Q: What does r2SCAN give for TiZn2Al (P4/mmm) (spin-orbit: if heavy)?
A: The r2SCAN electron-phonon resistivity at 300 K in the lowest-resistivity direction, including any SOC correction is 9.04 μΩ·cm, the r2SCAN electrical resistivity anisotropy ratio (max/min, including any SOC correction) is 1.31, the Ziman resistivity ρe-ph at T = 77 K is 1.05 μΩ·cm, the relative increase in electron-phonon resistivity with temperature at 300 K in r²SCAN (spin-orbit correction included, if any) is 0.389 % per K, the r2SCAN Drude scattering time τ of electrons at 300 K, including any SOC correction is 22.7 fs and the Drude plasma energy at the r2SCAN level, with any correction for the spin-orbit interaction is 4.69 eV.

Task: estimate the r2SCAN result for YZnSi (P-6m2) (spin-orbit: if heavy).
Answer: r2SCAN electron-phonon resistivity at 300 K in the lowest-resistivity direction, including any SOC correction 19.80 μΩ·cm, r2SCAN electrical resistivity anisotropy ratio (max/min, including any SOC correction) 1.79, ρph(77 K) from Ziman's formula (r2SCAN, with any SOC correction) 3.69 μΩ·cm, relative increase in electron-phonon resistivity with temperature at 300 K in r²SCAN (spin-orbit correction included, if any) 0.365 % per K, r2SCAN Drude scattering time τ of electrons at 300 K, including any SOC correction 10.5 fs and Drude plasma energy at the r2SCAN level, with any correction for the spin-orbit interaction 4.48 eV

Q: What does r2SCAN give for Zr8Al4C11 (R-3m) (spin-orbit: if heavy)?
A: The r2SCAN electron-phonon resistivity at 300 K in the lowest-resistivity direction, including any SOC correction is 24.26 μΩ·cm, the r2SCAN electrical resistivity anisotropy ratio (max/min, including any SOC correction) is 6.58, the ρph(77 K) from Ziman's formula (r2SCAN, with any SOC correction) is 2.12 μΩ·cm, the phonon-limited temperature coefficient of resistivity α (300 K) is 0.497 % per K, the r2SCAN Drude scattering time τ of electrons at 300 K, including any SOC correction is 28.3 fs and the Drude plasma energy at the r2SCAN level, with any correction for the spin-orbit interaction is 2.26 eV.

Q: What does r2SCAN give for Pd6Ag5Zn (Immm)?
A: The r2SCAN electron-phonon resistivity at 300 K in the lowest-resistivity direction, including any SOC correction is 2.57 μΩ·cm.

Q: What does r2SCAN give for ScVC2 (P63/mmc) (spin-orbit: if heavy)?
A: The r2SCAN electron-phonon resistivity at 300 K in the lowest-resistivity direction, including any SOC correction is 10.30 μΩ·cm, the r2SCAN electrical resistivity anisotropy ratio (max/min, including any SOC correction) is 1.88, the ρph(77 K) from Ziman's formula (r2SCAN, with any SOC correction) is 0.42 μΩ·cm, the phonon-limited temperature coefficient of resistivity α (300 K) is 0.531 % per K, the r2SCAN Drude scattering time τ of electrons at 300 K, including any SOC correction is 19.9 fs and the Drude plasma energy at the r2SCAN level, with any correction for the spin-orbit interaction is 4.49 eV.

Task: estimate the r2SCAN result for LiNiGaAl (F-43m) (spin-orbit: if heavy).
Answer: r2SCAN electron-phonon resistivity at 300 K in the lowest-resistivity direction, including any SOC correction 5.84 μΩ·cm, r2SCAN electrical resistivity anisotropy ratio (max/min, including any SOC correction) 1.00, ρph(77 K) from Ziman's formula (r2SCAN, with any SOC correction) 0.72 μΩ·cm, relative increase in electron-phonon resistivity with temperature at 300 K in r²SCAN (spin-orbit correction included, if any) 0.386 % per K, r2SCAN Drude scattering time τ of electrons at 300 K, including any SOC correction 16.5 fs and Drude plasma energy at the r2SCAN level, with any correction for the spin-orbit interaction 7.13 eV

Task: estimate the r2SCAN result for Ca (Im-3m).
Answer: r2SCAN electron-phonon resistivity at 300 K in the lowest-resistivity direction, including any SOC correction 9.06 μΩ·cm and phonon-limited resistivity–density product at 300 K 13.9 μΩ cm g/cm³

Q: What does r2SCAN give for Mg2Ti3AlB12 (P6/mmm) (spin-orbit: if heavy)?
A: The r2SCAN electron-phonon resistivity at 300 K in the lowest-resistivity direction, including any SOC correction is 6.60 μΩ·cm, the r2SCAN electrical resistivity anisotropy ratio (max/min, including any SOC correction) is 3.27, the ρph(77 K) from Ziman's formula (r2SCAN, with any SOC correction) is 0.19 μΩ·cm, the phonon-limited temperature coefficient of resistivity α (300 K) is 0.606 % per K, the r2SCAN Drude scattering time τ of electrons at 300 K, including any SOC correction is 36.7 fs and the Drude plasma energy at the r2SCAN level, with any correction for the spin-orbit interaction is 3.94 eV.

Q: What does r2SCAN give for SrLa2Si2S2 (R-3m) (spin-orbit: if heavy)?
A: The r2SCAN electron-phonon resistivity at 300 K in the lowest-resistivity direction, including any SOC correction is 23.02 μΩ·cm, the r2SCAN electrical resistivity anisotropy ratio (max/min, including any SOC correction) is 63.68, the ρph(77 K) from Ziman's formula (r2SCAN, with any SOC correction) is 3.92 μΩ·cm, the relative increase in electron-phonon resistivity with temperature at 300 K in r²SCAN (spin-orbit correction included, if any) is 0.397 % per K, the r2SCAN Drude scattering time τ of electrons at 300 K, including any SOC correction is 9.9 fs and the Drude plasma energy at the r2SCAN level, with any correction for the spin-orbit interaction is 3.79 eV.

Q: What does r2SCAN give for YCuZn12 (Fm-3c) (spin-orbit: if heavy)?
A: The r2SCAN electron-phonon resistivity at 300 K in the lowest-resistivity direction, including any SOC correction is 16.95 μΩ·cm, the r2SCAN electrical resistivity anisotropy ratio (max/min, including any SOC correction) is 1.00, the ρph(77 K) from Ziman's formula (r2SCAN, with any SOC correction) is 3.04 μΩ·cm, the relative increase in electron-phonon resistivity with temperature at 300 K in r²SCAN (spin-orbit correction included, if any) is 0.354 % per K, the r2SCAN Drude scattering time τ of electrons at 300 K, including any SOC correction is 22.4 fs and the Drude plasma energy at the r2SCAN level, with any correction for the spin-orbit interaction is 3.59 eV.

Task: estimate the r2SCAN result for Sc2BSe (P63/mmc) (spin-orbit: if heavy).
Answer: r2SCAN electron-phonon resistivity at 300 K in the lowest-resistivity direction, including any SOC correction 42.36 μΩ·cm, r2SCAN electrical resistivity anisotropy ratio (max/min, including any SOC correction) 6.53, ρph(77 K) from Ziman's formula (r2SCAN, with any SOC correction) 5.51 μΩ·cm, relative increase in electron-phonon resistivity with temperature at 300 K in r²SCAN (spin-orbit correction included, if any) 0.415 % per K, r2SCAN Drude scattering time τ of electrons at 300 K, including any SOC correction 6.8 fs and Drude plasma energy at the r2SCAN level, with any correction for the spin-orbit interaction 3.50 eV

Task: estimate the r2SCAN result for LiNbGa2 (P4/mmm) (spin-orbit: if heavy).
Answer: r2SCAN electron-phonon resistivity at 300 K in the lowest-resistivity direction, including any SOC correction 8.67 μΩ·cm, r2SCAN electrical resistivity anisotropy ratio (max/min, including any SOC correction) 1.34, ρph(77 K) from Ziman's formula (r2SCAN, with any SOC correction) 1.23 μΩ·cm, relative increase in electron-phonon resistivity with temperature at 300 K in r²SCAN (spin-orbit correction included, if any) 0.385 % per K, r2SCAN Drude scattering time τ of electrons at 300 K, including any SOC correction 23.0 fs and Drude plasma energy at the r2SCAN level, with any correction for the spin-orbit interaction 4.51 eV